Q: What does hybrid DFT (HSE06) give for a free-standing 2D crystal of Zr₂S₃Se?
A: The electron affinity is 5.08 eV.

Q: What does hybrid DFT (HSE06) give for a free-standing 2D crystal of ScGeBiTe₄ (remark: doubtful)?
A: The electron affinity is 4.92 eV.

Task: estimate the PBE0@PBE result for a sheet of Sn2SSe.
Answer: electron affinity 2.85 eV

Task: estimate the sX-LDA result for a free-standing 2D crystal of Sn₂SeTe.
Answer: electron affinity 3.58 eV

Task: estimate the DFT (r2SCAN) result for a free-standing 2D crystal of SnGeSb₄Se₈ (remark: doubtful).
Answer: electron affinity 5.40 eV

Q: What does DFT (PBEsol) give for a free-standing 2D crystal of Hf₂SSe₃?
A: The electron affinity is 5.11 eV.

Task: estimate the DFT (r2SCAN) result for a sheet of Al2Si2P3Br3 (remark: doubtful).
Answer: electron affinity 3.49 eV

Task: estimate the DFT (PBEsol) result for a free-standing 2D crystal of CuCl₂ (+1.2% in-plane uniaxial strain perpendicular to the shortest lattice vector).
Answer: electron affinity 6.35 eV